Relaxed structures from a DFT study of the reaction Fe* + WF6(g) → [1 W in Fe's place, with 3 F adsorbed]* + FeF3(g) at a top Fe atom (originally bonded to 5 O) on bare α-Fe2O3(01-12)

They can include metastable forms and reference structures, such as a clean host or a free molecule. Learned potentials proposed many of the starting structures, and made any amorphous part.

A slab (F3Fe59O90W, net moment 5 μB), relaxed in r2SCAN+rVV10 with the first 50 atoms held:
153
Lattice="11.3597 0 0 0.7456 11.8824 0 0 0 30" pbc="T T F"
O 6.756 0.322 6.004
O 8.846 2.264 6
O 2.361 2.699 6.004
O 4.451 4.641 6
O 9.326 5.075 6.004
O 11.416 7.017 6
O 4.932 7.452 6.004
O 7.021 9.393 6
O 11.896 9.828 6.004
O 2.627 11.77 6
Fe 8.543 0.451 6.428
Fe 1.007 1.45 6.427
Fe 4.148 2.827 6.428
Fe 7.972 3.827 6.427
Fe 11.113 5.204 6.428
Fe 3.577 6.203 6.427
Fe 6.718 7.58 6.428
Fe 10.542 8.58 6.427
Fe 2.323 9.957 6.428
Fe 6.147 10.956 6.427
O 10.634 0.677 7.007
O 4.448 0.952 7.003
O 6.24 3.054 7.007
O 11.413 3.328 7.003
O 1.845 5.43 7.007
O 7.018 5.705 7.003
O 8.81 7.807 7.007
O 2.623 8.081 7.003
O 4.415 10.183 7.007
O 9.588 10.458 7.003
Fe 2.974 0.043 7.816
Fe 6.285 1.32 7.816
Fe 9.939 2.419 7.816
Fe 1.891 3.697 7.816
Fe 5.544 4.796 7.816
Fe 8.855 6.073 7.816
Fe 1.149 7.172 7.816
Fe 4.461 8.45 7.816
Fe 8.114 9.549 7.816
Fe 11.426 10.826 7.816
O 8.187 1.076 8.26
O 1.725 1.498 8.261
O 3.792 3.453 8.26
O 8.69 3.874 8.261
O 10.757 5.829 8.26
O 4.295 6.251 8.261
O 6.363 8.206 8.26
O 11.26 8.627 8.261
O 1.968 10.582 8.26
O 6.865 11.004 8.261
O 5.61 1.513 9.612
O 10.465 1.954 9.612
O 1.208 3.886 9.606
O 6.075 4.331 9.606
O 8.176 6.271 9.602
O 1.685 6.703 9.603
O 3.786 8.65 9.606
O 8.652 9.099 9.617
O 10.743 11.027 9.612
O 4.253 11.462 9.605
Fe 8.842 0.637 9.987
Fe 0.992 1.816 9.982
Fe 4.453 3.012 9.985
Fe 7.952 4.19 9.984
Fe 11.426 5.383 9.983
Fe 3.566 6.564 9.985
Fe 7.032 7.772 9.981
Fe 10.538 8.941 9.988
Fe 2.619 10.137 9.987
Fe 6.134 11.316 9.985
O 2.901 2.167 10.748
O 3.703 4.803 10.748
O 5.483 6.926 10.747
O 10.668 7.178 10.737
O 1.126 0.054 10.754
O 8.092 2.432 10.757
O 9.869 4.54 10.753
O 1.077 9.294 10.751
O 6.295 9.567 10.777
O 8.046 11.671 10.775
Fe 3.029 0.408 11.507
Fe 6.544 1.601 11.529
Fe 10.024 2.774 11.513
Fe 2.147 3.964 11.53
Fe 5.611 5.163 11.521
Fe 9.133 6.327 11.506
Fe 1.236 7.521 11.511
Fe 4.723 8.718 11.51
Fe 8.225 9.92 11.54
Fe 11.659 11.111 11.524
O 4.916 0.26 11.876
O 9.766 0.72 11.915
O 0.538 2.636 11.898
O 5.39 3.088 11.895
O 7.5 5.028 11.884
O 1.003 5.458 11.896
O 3.121 7.392 11.881
O 7.986 7.838 11.877
O 10.09 9.772 11.92
O 3.573 10.216 11.887
O 2.331 0.72 13.248
O 9.263 3.082 13.236
O 2.819 3.516 13.241
O 4.883 5.51 13.228
O 9.764 5.911 13.248
O 0.521 7.79 13.226
O 5.406 8.318 13.233
O 0.986 10.656 13.239
O 7.122 1.102 13.29
O 7.505 10.211 13.372
Fe 7.27 8.003 13.613
Fe 6.233 11.737 13.631
Fe 8.976 0.986 13.684
Fe 1.058 2.168 13.701
Fe 4.707 3.268 13.692
Fe 8.056 4.563 13.665
Fe 11.691 5.725 13.712
Fe 3.588 6.92 13.688
Fe 10.78 9.211 13.673
Fe 2.891 10.433 13.667
O 10.94 1.245 14.503
O 4.808 1.526 14.524
O 6.56 3.704 14.456
O 0.361 3.932 14.485
O 2.163 6.006 14.516
O 7.345 6.325 14.498
O 9.114 8.457 14.504
O 2.97 8.69 14.459
O 4.784 10.798 14.501
O 9.788 11.034 14.487
Fe 3.062 0.769 15.093
Fe 10.01 3.13 15.088
Fe 2.446 4.146 15.085
Fe 5.606 5.521 15.064
Fe 9.405 6.501 15.1
Fe 4.915 8.898 15.051
Fe 12.029 11.3 15.093
W 8.264 10.196 15.307
O 8.633 1.886 15.446
Fe 6.75 1.989 15.398
O 4.248 4.271 15.445
O 11.671 9.498 15.432
O 2.155 2.325 15.486
O 9.118 4.69 15.491
O 11.181 6.678 15.475
O 4.75 7.094 15.471
Fe 1.318 7.88 15.482
O 6.82 9.051 15.545
O 2.455 11.395 15.49
O 7.405 11.718 15.599
F 9.076 9.904 16.936
F 6.177 2.337 17.045
F 2.125 7.757 17.062

A slab (F3Fe59O90W, net moment 5 μB), relaxed in r2SCAN+rVV10 with the first 50 atoms held:
153
Lattice="11.3597 0 0 0.7456 11.8824 0 0 0 30" pbc="T T F"
O 6.756 0.322 6.004
O 8.846 2.264 6
O 2.361 2.699 6.004
O 4.451 4.641 6
O 9.326 5.075 6.004
O 11.416 7.017 6
O 4.932 7.452 6.004
O 7.021 9.393 6
O 11.896 9.828 6.004
O 2.627 11.77 6
Fe 8.543 0.451 6.428
Fe 1.007 1.45 6.427
Fe 4.148 2.827 6.428
Fe 7.972 3.827 6.427
Fe 11.113 5.204 6.428
Fe 3.577 6.203 6.427
Fe 6.718 7.58 6.428
Fe 10.542 8.58 6.427
Fe 2.323 9.957 6.428
Fe 6.147 10.956 6.427
O 10.634 0.677 7.007
O 4.448 0.952 7.003
O 6.24 3.054 7.007
O 11.413 3.328 7.003
O 1.845 5.43 7.007
O 7.018 5.705 7.003
O 8.81 7.807 7.007
O 2.623 8.081 7.003
O 4.415 10.183 7.007
O 9.588 10.458 7.003
Fe 2.974 0.043 7.816
Fe 6.285 1.32 7.816
Fe 9.939 2.419 7.816
Fe 1.891 3.697 7.816
Fe 5.544 4.796 7.816
Fe 8.855 6.073 7.816
Fe 1.149 7.172 7.816
Fe 4.461 8.45 7.816
Fe 8.114 9.549 7.816
Fe 11.426 10.826 7.816
O 8.187 1.076 8.26
O 1.725 1.498 8.261
O 3.792 3.453 8.26
O 8.69 3.874 8.261
O 10.757 5.829 8.26
O 4.295 6.251 8.261
O 6.363 8.206 8.26
O 11.26 8.627 8.261
O 1.968 10.582 8.26
O 6.865 11.004 8.261
O 5.609 1.518 9.612
O 10.47 1.956 9.608
O 1.212 3.891 9.609
O 6.075 4.334 9.61
O 8.174 6.272 9.601
O 1.685 6.701 9.608
O 3.787 8.646 9.61
O 8.645 9.095 9.612
O 10.743 11.022 9.602
O 4.253 11.456 9.605
Fe 8.849 0.634 9.982
Fe 0.996 1.819 9.985
Fe 4.441 3.016 9.99
Fe 7.959 4.198 9.984
Fe 11.424 5.386 9.984
Fe 3.568 6.563 9.988
Fe 7.03 7.77 9.984
Fe 10.528 8.939 9.985
Fe 2.623 10.131 9.987
Fe 6.135 11.317 9.981
O 1.133 0.053 10.746
O 9.872 4.541 10.748
O 10.671 7.181 10.746
O 1.076 9.282 10.746
O 2.903 2.162 10.753
O 8.1 2.437 10.751
O 3.704 4.804 10.755
O 5.48 6.926 10.753
O 6.286 9.569 10.777
O 8.044 11.675 10.769
Fe 3.035 0.394 11.509
Fe 6.549 1.605 11.501
Fe 10.022 2.784 11.514
Fe 2.134 3.976 11.536
Fe 5.633 5.163 11.514
Fe 9.132 6.33 11.524
Fe 1.223 7.511 11.521
Fe 4.713 8.734 11.523
Fe 8.205 9.923 11.547
Fe 11.682 11.099 11.505
O 4.924 0.263 11.877
O 9.776 0.709 11.881
O 0.539 2.637 11.899
O 5.401 3.084 11.902
O 7.51 5.029 11.892
O 0.987 5.466 11.918
O 3.111 7.394 11.889
O 7.982 7.844 11.873
O 10.074 9.778 11.896
O 3.56 10.221 11.911
O 2.33 0.715 13.244
O 9.284 3.071 13.247
O 2.827 3.524 13.236
O 4.893 5.487 13.233
O 0.499 7.837 13.24
O 5.416 8.299 13.233
O 0.939 10.653 13.234
O 7.179 1.113 13.257
O 9.733 5.9 13.26
O 7.493 10.21 13.361
Fe 7.31 7.996 13.627
Fe 6.219 11.675 13.619
Fe 9.128 0.923 13.67
Fe 1.058 2.149 13.702
Fe 4.706 3.306 13.682
Fe 8.133 4.622 13.692
Fe 11.56 5.669 13.726
Fe 3.61 6.898 13.672
Fe 10.746 9.358 13.667
Fe 2.76 10.469 13.687
O 10.939 1.246 14.478
O 4.848 1.536 14.529
O 6.587 3.713 14.466
O 0.369 3.905 14.498
O 2.161 6.013 14.505
O 7.334 6.328 14.504
O 9.111 8.521 14.51
O 2.951 8.682 14.472
O 4.791 10.788 14.501
O 9.789 11.023 14.493
Fe 6.838 1.894 15.008
Fe 4.907 8.913 15.008
Fe 3.074 0.757 15.08
Fe 10.017 3.091 15.113
Fe 2.446 4.151 15.069
Fe 5.623 5.544 15.074
Fe 1.216 7.864 15.105
O 11.721 9.464 15.449
W 8.269 10.168 15.367
O 8.602 1.876 15.469
O 2.181 2.324 15.475
O 4.261 4.281 15.464
O 9.139 4.653 15.487
Fe 9.34 6.545 15.489
O 11.22 6.631 15.472
O 4.734 7.107 15.481
O 2.494 11.377 15.477
Fe 11.983 11.36 15.514
O 6.806 9.077 15.559
O 7.41 11.73 15.559
F 8.687 7.138 17.037
F 9.051 10.005 17.004
F 10.645 0.088 17.075

A slab (F3Fe59O90W, net moment 5 μB), relaxed in r2SCAN+rVV10 with the first 50 atoms held:
153
Lattice="11.3597 0 0 0.7456 11.8824 0 0 0 30" pbc="T T F"
O 6.756 0.322 6.004
O 8.846 2.264 6
O 2.361 2.699 6.004
O 4.451 4.641 6
O 9.326 5.075 6.004
O 11.416 7.017 6
O 4.932 7.452 6.004
O 7.021 9.393 6
O 11.896 9.828 6.004
O 2.627 11.77 6
Fe 8.543 0.451 6.428
Fe 1.007 1.45 6.427
Fe 4.148 2.827 6.428
Fe 7.972 3.827 6.427
Fe 11.113 5.204 6.428
Fe 3.577 6.203 6.427
Fe 6.718 7.58 6.428
Fe 10.542 8.58 6.427
Fe 2.323 9.957 6.428
Fe 6.147 10.956 6.427
O 10.634 0.677 7.007
O 4.448 0.952 7.003
O 6.24 3.054 7.007
O 11.413 3.328 7.003
O 1.845 5.43 7.007
O 7.018 5.705 7.003
O 8.81 7.807 7.007
O 2.623 8.081 7.003
O 4.415 10.183 7.007
O 9.588 10.458 7.003
Fe 2.974 0.043 7.816
Fe 6.285 1.32 7.816
Fe 9.939 2.419 7.816
Fe 1.891 3.697 7.816
Fe 5.544 4.796 7.816
Fe 8.855 6.073 7.816
Fe 1.149 7.172 7.816
Fe 4.461 8.45 7.816
Fe 8.114 9.549 7.816
Fe 11.426 10.826 7.816
O 8.187 1.076 8.26
O 1.725 1.498 8.261
O 3.792 3.453 8.26
O 8.69 3.874 8.261
O 10.757 5.829 8.26
O 4.295 6.251 8.261
O 6.363 8.206 8.26
O 11.26 8.627 8.261
O 1.968 10.582 8.26
O 6.865 11.004 8.261
O 5.609 1.518 9.613
O 10.467 1.953 9.61
O 1.208 3.888 9.609
O 6.071 4.332 9.609
O 8.172 6.271 9.599
O 1.687 6.701 9.603
O 3.788 8.646 9.606
O 8.651 9.1 9.615
O 10.746 11.021 9.608
O 4.253 11.461 9.605
Fe 8.849 0.632 9.981
Fe 0.993 1.816 9.984
Fe 4.439 3.02 9.989
Fe 7.952 4.2 9.982
Fe 11.423 5.389 9.986
Fe 3.566 6.566 9.986
Fe 7.036 7.775 9.982
Fe 10.536 8.934 9.989
Fe 2.626 10.129 9.986
Fe 6.134 11.311 9.984
O 9.869 4.54 10.745
O 10.665 7.177 10.735
O 1.13 0.05 10.753
O 2.898 2.168 10.751
O 8.1 2.435 10.753
O 3.701 4.804 10.753
O 5.486 6.927 10.753
O 1.08 9.285 10.754
O 6.293 9.568 10.776
O 8.045 11.677 10.774
Fe 3.028 0.409 11.504
Fe 6.542 1.609 11.493
Fe 10.02 2.789 11.507
Fe 2.125 3.987 11.531
Fe 5.622 5.166 11.52
Fe 9.131 6.33 11.52
Fe 1.232 7.503 11.526
Fe 4.73 8.711 11.525
Fe 8.225 9.923 11.549
Fe 11.676 11.084 11.514
O 4.915 0.262 11.878
O 9.783 0.703 11.893
O 0.532 2.636 11.899
O 5.391 3.084 11.902
O 7.502 5.028 11.886
O 0.987 5.47 11.911
O 3.124 7.391 11.884
O 7.985 7.848 11.873
O 10.091 9.771 11.918
O 3.576 10.214 11.889
O 2.331 0.729 13.245
O 9.277 3.066 13.245
O 2.802 3.519 13.243
O 4.871 5.491 13.231
O 0.503 7.788 13.229
O 5.431 8.325 13.239
O 0.986 10.655 13.242
O 7.163 1.128 13.259
O 9.725 5.895 13.255
O 7.502 10.235 13.362
Fe 7.303 7.992 13.626
Fe 6.207 11.689 13.62
Fe 9.095 0.95 13.657
Fe 1.061 2.186 13.699
Fe 4.683 3.307 13.679
Fe 8.127 4.636 13.681
Fe 11.569 5.752 13.748
Fe 3.566 6.906 13.695
Fe 10.767 9.205 13.682
Fe 2.884 10.423 13.668
O 10.939 1.246 14.509
O 4.837 1.539 14.533
O 6.582 3.716 14.46
O 0.359 3.928 14.498
O 2.147 6.001 14.52
O 7.323 6.325 14.495
O 9.094 8.512 14.504
O 2.969 8.684 14.455
O 4.767 10.795 14.499
O 9.803 11.046 14.487
Fe 6.83 1.911 15.018
Fe 4.913 8.885 15.044
Fe 3.053 0.775 15.077
Fe 10.011 3.127 15.094
Fe 2.429 4.168 15.088
Fe 5.615 5.528 15.06
Fe 12.026 11.274 15.106
W 8.268 10.19 15.332
O 11.67 9.481 15.436
O 8.603 1.887 15.481
O 2.165 2.334 15.491
O 4.253 4.265 15.455
O 9.117 4.663 15.495
Fe 9.316 6.552 15.506
O 11.181 6.662 15.474
O 4.741 7.088 15.464
Fe 1.306 7.849 15.493
O 2.452 11.399 15.489
O 6.807 9.098 15.564
O 7.407 11.748 15.559
F 8.639 7.154 17.04
F 9.082 10.043 16.967
F 2.149 7.745 17.058

A slab (F3Fe59O90W, net moment 5 μB), relaxed in r2SCAN+rVV10 with the first 50 atoms held:
153
Lattice="11.3597 0 0 0.7456 11.8824 0 0 0 30" pbc="T T F"
O 6.756 0.322 6.004
O 8.846 2.264 6
O 2.361 2.699 6.004
O 4.451 4.641 6
O 9.326 5.075 6.004
O 11.416 7.017 6
O 4.932 7.452 6.004
O 7.021 9.393 6
O 11.896 9.828 6.004
O 2.627 11.77 6
Fe 8.543 0.451 6.428
Fe 1.007 1.45 6.427
Fe 4.148 2.827 6.428
Fe 7.972 3.827 6.427
Fe 11.113 5.204 6.428
Fe 3.577 6.203 6.427
Fe 6.718 7.58 6.428
Fe 10.542 8.58 6.427
Fe 2.323 9.957 6.428
Fe 6.147 10.956 6.427
O 10.634 0.677 7.007
O 4.448 0.952 7.003
O 6.24 3.054 7.007
O 11.413 3.328 7.003
O 1.845 5.43 7.007
O 7.018 5.705 7.003
O 8.81 7.807 7.007
O 2.623 8.081 7.003
O 4.415 10.183 7.007
O 9.588 10.458 7.003
Fe 2.974 0.043 7.816
Fe 6.285 1.32 7.816
Fe 9.939 2.419 7.816
Fe 1.891 3.697 7.816
Fe 5.544 4.796 7.816
Fe 8.855 6.073 7.816
Fe 1.149 7.172 7.816
Fe 4.461 8.45 7.816
Fe 8.114 9.549 7.816
Fe 11.426 10.826 7.816
O 8.187 1.076 8.26
O 1.725 1.498 8.261
O 3.792 3.453 8.26
O 8.69 3.874 8.261
O 10.757 5.829 8.26
O 4.295 6.251 8.261
O 6.363 8.206 8.26
O 11.26 8.627 8.261
O 1.968 10.582 8.26
O 6.865 11.004 8.261
O 5.608 1.51 9.608
O 10.473 1.962 9.613
O 1.21 3.891 9.606
O 6.077 4.328 9.604
O 8.179 6.27 9.606
O 1.682 6.707 9.609
O 3.775 8.645 9.602
O 8.65 9.088 9.614
O 10.746 11.028 9.614
O 4.252 11.462 9.606
Fe 8.833 0.636 9.991
Fe 1.007 1.817 9.985
Fe 4.458 3.01 9.983
Fe 7.952 4.187 9.987
Fe 11.425 5.387 9.982
Fe 3.574 6.561 9.985
Fe 7.025 7.765 9.982
Fe 10.53 8.952 9.984
Fe 2.624 10.141 9.986
Fe 6.134 11.309 9.988
O 3.705 4.803 10.748
O 5.475 6.912 10.738
O 1.133 0.062 10.754
O 2.907 2.168 10.751
O 8.095 2.428 10.756
O 9.872 4.552 10.755
O 10.673 7.19 10.751
O 1.074 9.301 10.758
O 6.276 9.552 10.758
O 8.045 11.655 10.764
Fe 3.058 0.407 11.519
Fe 6.529 1.582 11.527
Fe 10.044 2.788 11.484
Fe 2.159 3.96 11.533
Fe 5.616 5.154 11.523
Fe 9.121 6.346 11.514
Fe 1.245 7.523 11.489
Fe 4.71 8.714 11.514
Fe 11.678 11.129 11.521
Fe 8.189 9.905 11.553
O 4.936 0.253 11.892
O 9.78 0.729 11.914
O 0.548 2.642 11.909
O 5.395 3.086 11.89
O 7.506 5.028 11.889
O 1.002 5.455 11.899
O 3.107 7.393 11.89
O 7.964 7.835 11.893
O 10.075 9.788 11.918
O 3.563 10.22 11.876
O 9.281 3.115 13.234
O 2.84 3.529 13.239
O 4.91 5.486 13.238
O 0.524 7.818 13.233
O 5.318 8.257 13.233
O 0.984 10.663 13.248
O 2.343 0.717 13.251
O 7.154 1.1 13.252
O 9.782 5.942 13.251
O 7.44 10.128 13.321
Fe 8.975 1.131 13.635
Fe 7.125 8.067 13.601
Fe 10.736 9.259 13.627
Fe 1.076 2.154 13.712
Fe 4.74 3.257 13.697
Fe 8.038 4.583 13.68
Fe 11.695 5.662 13.698
Fe 3.692 6.963 13.694
Fe 2.953 10.423 13.677
Fe 6.283 11.649 13.672
O 10.947 1.236 14.504
O 4.829 1.52 14.525
O 6.578 3.679 14.467
O 0.364 3.924 14.5
O 2.166 6.045 14.508
O 7.361 6.362 14.5
O 2.917 8.693 14.519
O 4.771 10.778 14.479
F 9.773 11.079 14.479
O 9.124 8.533 14.554
Fe 3.11 0.769 15.096
Fe 10.011 3.156 15.113
Fe 2.477 4.158 15.069
Fe 5.625 5.516 15.09
Fe 9.398 6.534 15.079
Fe 1.227 7.902 15.131
Fe 0.743 11.325 15.093
Fe 6.747 1.913 15.418
O 8.647 1.896 15.439
O 11.664 9.519 15.413
O 2.175 2.329 15.464
O 4.263 4.266 15.462
O 9.13 4.721 15.498
O 11.192 6.694 15.49
O 4.715 7.063 15.474
Fe 4.761 8.964 15.5
W 8.19 10.048 15.525
O 2.494 11.412 15.505
O 7.386 11.691 15.481
O 6.748 8.963 15.666
O 8.976 10.006 17.028
F 6.196 2.329 17.054
F 4.233 9.504 17.107

A slab (F3Fe59O90W, net moment 5 μB), relaxed in r2SCAN+rVV10 with the first 50 atoms held:
153
Lattice="11.3597 0 0 0.7456 11.8824 0 0 0 30" pbc="T T F"
O 6.756 0.322 6.004
O 8.846 2.264 6
O 2.361 2.699 6.004
O 4.451 4.641 6
O 9.326 5.075 6.004
O 11.416 7.017 6
O 4.932 7.452 6.004
O 7.021 9.393 6
O 11.896 9.828 6.004
O 2.627 11.77 6
Fe 8.543 0.451 6.428
Fe 1.007 1.45 6.427
Fe 4.148 2.827 6.428
Fe 7.972 3.827 6.427
Fe 11.113 5.204 6.428
Fe 3.577 6.203 6.427
Fe 6.718 7.58 6.428
Fe 10.542 8.58 6.427
Fe 2.323 9.957 6.428
Fe 6.147 10.956 6.427
O 10.634 0.677 7.007
O 4.448 0.952 7.003
O 6.24 3.054 7.007
O 11.413 3.328 7.003
O 1.845 5.43 7.007
O 7.018 5.705 7.003
O 8.81 7.807 7.007
O 2.623 8.081 7.003
O 4.415 10.183 7.007
O 9.588 10.458 7.003
Fe 2.974 0.043 7.816
Fe 6.285 1.32 7.816
Fe 9.939 2.419 7.816
Fe 1.891 3.697 7.816
Fe 5.544 4.796 7.816
Fe 8.855 6.073 7.816
Fe 1.149 7.172 7.816
Fe 4.461 8.45 7.816
Fe 8.114 9.549 7.816
Fe 11.426 10.826 7.816
O 8.187 1.076 8.26
O 1.725 1.498 8.261
O 3.792 3.453 8.26
O 8.69 3.874 8.261
O 10.757 5.829 8.26
O 4.295 6.251 8.261
O 6.363 8.206 8.26
O 11.26 8.627 8.261
O 1.968 10.582 8.26
O 6.865 11.004 8.261
O 5.604 1.51 9.606
O 10.472 1.953 9.612
O 1.215 3.891 9.604
O 6.081 4.331 9.606
O 8.179 6.27 9.604
O 1.684 6.712 9.61
O 3.778 8.653 9.61
O 8.646 9.085 9.605
O 10.75 11.026 9.613
O 4.245 11.457 9.613
Fe 8.845 0.637 9.988
Fe 0.998 1.816 9.988
Fe 4.458 3.005 9.984
Fe 7.962 4.181 9.988
Fe 11.425 5.381 9.981
Fe 3.57 6.565 9.985
Fe 7.021 7.762 9.981
Fe 10.526 8.951 9.979
Fe 2.617 10.147 9.99
Fe 6.131 11.326 9.981
O 3.709 4.806 10.747
O 5.473 6.925 10.749
O 6.272 9.56 10.749
O 8.044 11.668 10.747
O 1.13 0.059 10.766
O 2.909 2.158 10.754
O 8.094 2.425 10.754
O 9.874 4.54 10.754
O 10.678 7.187 10.751
O 1.073 9.303 10.765
Fe 3.064 0.39 11.527
Fe 6.544 1.583 11.537
Fe 10.02 2.767 11.525
Fe 2.165 3.956 11.521
Fe 5.629 5.153 11.508
Fe 9.125 6.335 11.503
Fe 1.226 7.536 11.508
Fe 4.701 8.747 11.506
Fe 8.17 9.92 11.521
Fe 11.682 11.13 11.537
O 4.94 0.254 11.895
O 9.768 0.716 11.919
O 0.547 2.647 11.891
O 5.4 3.087 11.89
O 7.511 5.027 11.888
O 1.008 5.457 11.893
O 3.105 7.398 11.891
O 7.978 7.834 11.882
O 10.059 9.773 11.874
O 3.547 10.223 11.923
O 2.325 0.704 13.244
O 9.273 3.109 13.231
O 2.845 3.525 13.234
O 4.92 5.495 13.228
O 9.787 5.931 13.24
O 5.374 8.291 13.234
O 7.16 1.088 13.262
O 0.513 7.864 13.252
O 7.472 10.166 13.275
O 0.897 10.626 13.321
Fe 3.698 6.925 13.649
Fe 7.283 8.08 13.631
Fe 10.681 9.372 13.599
Fe 8.981 0.933 13.705
Fe 1.094 2.163 13.683
Fe 4.746 3.251 13.698
Fe 8.052 4.562 13.678
Fe 11.666 5.619 13.665
Fe 2.77 10.458 13.711
Fe 6.316 11.666 13.671
O 10.948 1.313 14.453
O 4.82 1.517 14.518
O 6.569 3.694 14.468
O 0.383 3.919 14.493
O 2.178 6.028 14.486
O 7.375 6.351 14.495
O 2.945 8.69 14.507
O 4.797 10.791 14.52
O 9.166 8.486 14.554
O 9.888 10.992 14.556
Fe 1.299 7.75 15.045
Fe 4.958 8.934 15.049
Fe 3.095 0.738 15.087
Fe 10.008 3.109 15.086
Fe 2.478 4.126 15.071
Fe 5.638 5.531 15.082
Fe 9.421 6.514 15.088
Fe 6.749 1.934 15.425
O 8.633 1.881 15.425
Fe 11.944 11.521 15.404
O 2.19 2.311 15.463
O 4.261 4.295 15.456
O 9.144 4.701 15.477
O 11.218 6.662 15.496
O 4.749 7.106 15.473
O 6.831 9.015 15.533
W 8.341 10.159 15.529
O 2.458 11.391 15.458
O 7.404 11.721 15.525
F 11.774 9.409 15.587
F 10.646 0.055 17.034
F 6.175 2.375 17.047
O 8.957 9.984 17.093
